Calculated properties

At the r2SCAN+rVV10 level, the reaction N-H* + Sb(OEt)3 → N-Sb(OEt)2* + EtOH (first ligand exchange) on β-Si3N4(0001) surface with 6.0 NH2/nm² and 6.0 NH/nm² (A = 1.50 nm² per surface cell) (remark: not checked against measurements) shows an adsorption energy before reaction (negative if bound) of -1.01 eV, a reaction energy after desorption of the gaseous product, relative to the separated reactants of -0.27 eV, a reaction energy ΔE, separated reactants → adsorbed products (before desorption) of -0.87 eV and an energy required to desorb the gaseous product of 0.60 eV.
According to r2SCAN+rVV10, the reaction Si-H* + SiH3(NiPr2) → Si-SiH3* + HNiPr2 (ligand exchange on a hydrogen-ended surface) on 4H-SiC(0001), with one H on each top Si atom (0.98 nm² cell) (remark: not checked against measurements; on the hexagonally stacked one of this polytype's two terraces) has a reactant adsorption energy (negative if bound) of -0.44 eV, a ΔE from infinitely separated reactants to infinitely separated products of 0.32 eV, a ΔE (separated reactants → adsorbed products, before desorption) of 0.00 eV and a ΔE_des (gaseous product) of 0.32 eV.
According to HSE06-D3(BJ)//r2SCAN+rVV10, the etch step (*Ge)(*GeH)GeF2 + H2O(g) → (*GeH)GeF2(OH) + *GeH (H2O breaking the Ge-Ge back bond; once the site has reacted with 1 HF) on Ge(110) with a single hydrogen atom chemisorbed on each first-layer germanium atom (simulation cell of 1.36 nm²) (remark: not checked against measurements) has a reactant adsorption energy (negative if bound) of -0.25 eV and an energy of the product state with respect to the non-interacting reactants of -0.19 eV.
According to HSE06-D3(BJ)//r2SCAN+rVV10 with a ωB97M-V cluster correction, the reaction Si-H* + Si3H8 → Si-SiH2(SiH3)* + SiH4 (ligand exchange on a hydrogen-ended surface) on Si(100)-(2×1), with one H on each dimer atom (1.18 nm² cell) (remark: not checked against measurements) has a reactant adsorption energy (negative if bound) of -0.63 eV, a ΔE from infinitely separated reactants to infinitely separated products of -0.52 eV, a ΔE (separated reactants → adsorbed products, before desorption) of -0.75 eV and a ΔE_des (gaseous product) of 0.23 eV.
According to HSE06-D3(BJ)//r2SCAN+rVV10 with a CCSD(T) cluster correction, the etch step (*CH2)SiF3 + HF(g) → *CH3 + SiF4(g) (HF breaking the last Si-C back bond) on OH-terminated SiO2(101) (α-cristobalite, single silanols, 4.9 OH nm⁻²) (simulation cell of 1.63 nm²) (remark: not checked against measurements) has a reactant adsorption energy (negative if bound) of -0.57 eV, a relative energy of the separated products (separated reactants = 0) of -1.08 eV, an energy of the adsorbed products relative to the separated reactants of -1.28 eV and an E_des of the gaseous product of 0.20 eV.
According to HSE06-D3(BJ)//r2SCAN+rVV10, the reaction WF6 → WF5* + F* (dissociative adsorption) on bare GaAs(110) surface (A = 1.35 nm² per surface cell) (remark: not checked against measurements) has an adsorption energy before reaction (negative if bound) of -0.57 eV and an overall reaction energy, from the separated reactants to the product of -0.44 eV.
At the RPBE//r2SCAN+rVV10 level, the reaction SiH2Cl2(g) + NH2* → NH(SiH2Cl)* + HCl(g) (exchange with a surface group; the molecule's Si atom gives one of its own H atoms to the leaving group, and takes the surface's) at a surface Ga atom on GaN(0001) with co-adsorbed H on surrounding sites (0.75 ML H coverage, H on an adjacent Ga, 1.05 nm² surface cell) (remark: not checked against measurements; the surface rearranged as it relaxed) shows an adsorption energy before reaction (negative if bound) of 0.18 eV.
According to RPBE//r2SCAN+rVV10, the reaction AsH3(g) → AsH2* + H* (dissociative adsorption; AsH2 goes to the Al rest atom and H to the Al adatom) at an adatom and the nearest rest atom (bare Al and bare Al) on clean (0001) surface of AlN with aluminum adatoms in a 2×2 pattern (in-plane supercell area of 1.00 nm²) (remark: not checked against measurements) has a reactant adsorption energy (negative if bound) of -0.46 eV and a ΔE from the isolated reactants to the product at the lowest-energy site found of -1.24 eV.
According to RPBE//r2SCAN+rVV10, the reaction NH3 → NH2* + H* (dissociative adsorption) on bare TiN(100) (1.16 nm² cell) (remark: not checked against measurements; its electronic state is in doubt) has an adsorption energy before reaction (negative if bound) of -0.37 eV, an overall reaction energy, from the separated reactants to the product of 0.66 eV and a reaction energy relative to the separated reactants, product at the best site found of 0.32 eV.
According to ωB97M-V//r2SCAN+rVV10, the ligand transfer F* + GeCl4 → Cl* + GeFCl3, which hands Cl to a top Al atom (originally bonded to 2 O and 2 F) on amorphous Al2O3 with 7.2 F per nm² (1.11 nm² cell) (remark: not checked against measurements; one patch of a glass that a learned potential made; the surface is metastable, as it has a lower form) has an adsorption energy before reaction (negative if bound) of -0.63 eV, a ΔE_r from isolated reactants to desorbed products of 0.30 eV, a reaction energy before product desorption, relative to the separated reactants of -0.08 eV and an E_des(product) of 0.39 eV.
According to r2SCAN+rVV10, the reaction O-H* + YCp3 → O-Y(C5H5)2* + CpH (first ligand exchange) on hydroxylated (111) surface of bixbyite-type Y2O3, bearing 3.1 bridging OH groups per square nanometre (A = 1.94 nm² per surface cell) (remark: not checked against measurements) has an adsorption energy before reaction (negative if bound) of -1.60 eV, a reaction energy after desorption of the gaseous product, relative to the separated reactants of -0.72 eV, an E_rxn at the most stable site found (separated products vs. separated reactants) of -0.80 eV, a reaction energy ΔE, separated reactants → adsorbed products (before desorption) of -1.18 eV and an energy required to desorb the gaseous product of 0.46 eV.
According to ωB97M-V//r2SCAN+rVV10, the ligand transfer F* + HI → I* + HF, which hands I to a top Ga atom (originally bonded to 5 F) on GaF3(01-12) at its fivefold site (surface area of 2.01 nm² per cell) (remark: not checked against measurements) has an adsorption energy before reaction (negative if bound) of -0.90 eV, a reaction energy before product desorption, relative to the separated reactants of -0.19 eV and an energy change of reaction at infinite separation of reactants and products, using the lowest-energy form of the surface found of -0.36 eV.
According to rev-vdW-DF2//r2SCAN+rVV10, the reaction Al(CH3)3(g) → Al(CH3)2* + CH3* (dissociative adsorption; Al(CH3)2 goes to the N atom and CH3 to the In atom) at two bonded surface atoms (bare In and bare N) on bare InN(11-20) (A = 1.40 nm² per surface cell) (remark: not checked against measurements) has an adsorption energy before reaction (negative if bound) of -2.31 eV and an overall reaction energy, from the separated reactants to the product of -2.21 eV.